When a Ga atom (bonded to 4 O; 3.32 Å from the defect) at an O vacancy holding two H (charge 0; as two H on metals; the missing O was bonded to 2 In and 1 Zn; nearest metals In at 2.0 Å, In at 2.4 Å, Zn at 3.2 Å, Ga at 3.3 Å and Ga at 3.6 Å) in amorphous InGaZnO4 is calculated with HSE06 on r²SCAN geometries (remark: such values missed their lab check; a learned potential made the glass; the sign means little, as η is near 1), the ⁷¹Ga QCC (C_Q) is -12.7 MHz.

We ran DFT-r2SCAN on a Ga atom (bonded to 5 O; to 4 O without the defect; 2.91 Å from the defect) at interstitial H (charge -1; as a hydroxyl; nearest metals In at 2.6 Å, In at 2.7 Å, Ga at 2.9 Å, Ga at 3.0 Å and Ga at 3.2 Å) in amorphous InGaO_x (In/Ga = 1/2) (remark: such values missed their lab check; a learned potential made the glass; metals trap two of the electrons, and in HSE06 such forms are almost never as stable as charge +1; includes a lasting rearrangement of the glass; the sign means little, as η is near 1) and found that its ⁷¹Ga QCC (C_Q) is 16.6 MHz and its asymmetry parameter η of the electric field gradient tensor is 0.96.